GaAs, P on the Ga site, charge +2, Td symmetry by RPBE at r2SCAN's lattice → average P–As bond length (4 bonds of the defect P, 64-site supercell, single k-point) 2.388 Å